| Crystal | Space group | System | Method | Remark | Result |
|---|---|---|---|---|---|
| CuAl2 (copper dialuminide) | I4/mcm | unsupported nanowire of diameter 0.43 nm with its axis along [100], made, wire stoichiometry Al4Cu2, 6 atoms in the 1D unit cell | RPBE on rescaled r²SCAN geometries | not checked against measurements; partly reconstructed from the ideal cut | formation energy per atom relative to the parent bulk crystal at 0 K 1.086 eV per atom; excess energy per unit nominal surface area at 0 K 1.25 J/m2 |
| Ag (elemental silver) | Fm-3m | unsupported nanowire of diameter 2.04 nm with its axis along [110], made, 55 atoms per unit cell | PBEsol on rescaled r²SCAN geometries | not checked against measurements | formation energy per atom relative to the parent bulk crystal at 0 K 0.228 eV per atom; excess energy per unit nominal surface area at 0 K 1.11 J/m2 |
| NiAl (nickel monoaluminide) | Pm-3m | unsupported (100) film with a thickness of 1.29 nm, made, 9-atomic-layer slab with two Al-terminated surfaces | r²SCAN | not checked against measurements | energy ΔE above the bulk crystal at T = 0 K with Al metal as the reservoir for atoms in excess of stoichiometry 0.168 eV per atom; excess energy normalised by nominal surface area (T = 0 K, extra atoms referred to aluminum metal) 1.48 J/m2 |
| TaN (tantalum mononitride) | P-6m2 | unsupported (0001) film with a thickness of 1.01 nm, made, 7-atomic-layer slab with two Ta-terminated surfaces | PBEsol on rescaled r²SCAN geometries | not checked against measurements | energy ΔE above the bulk crystal at T = 0 K with Ta metal as the reservoir for atoms in excess of stoichiometry 0.450 eV per atom; excess energy normalised by nominal surface area (T = 0 K, extra atoms referred to tantalum metal) 3.41 J/m2 |
| Al (aluminium) | Fm-3m | unsupported (110) film with a thickness of 0.42 nm, made, 3-layer slab | RPBE on rescaled r²SCAN geometries | not checked against measurements | formation energy per atom relative to the parent bulk crystal at 0 K 0.434 eV per atom; excess energy per unit nominal surface area at 0 K 0.89 J/m2 |
| MoP (molybdenum monophosphide) | P-6m2 | unsupported nanowire of diameter 0.95 nm with its axis along [2-1-10], made, wire stoichiometry Mo8P8, 16 atoms in the 1D unit cell | r²SCAN | not checked against measurements; magnetic here, unlike the bulk, perhaps spuriously | formation energy per atom relative to the parent bulk crystal at 0 K 0.956 eV per atom; excess energy per unit nominal surface area at 0 K 2.53 J/m2 |
| Mo | Im-3m | free-standing 2.37 nm thick (100) film, 15 atomic layers | r²SCAN | not checked against measurements | formation energy per atom relative to the parent bulk crystal at 0 K 0.290 eV per atom; excess energy per unit nominal surface area at 0 K 3.50 J/m2 |
| VSi2 (vanadium disilicide) | P6222 | unsupported (0001) film with a thickness of 0.42 nm, made, 2-layer slab | RPBE on rescaled r²SCAN geometries | not checked against measurements | formation energy per atom relative to the parent bulk crystal at 0 K 0.710 eV per atom; excess energy per unit nominal surface area at 0 K 1.87 J/m2 |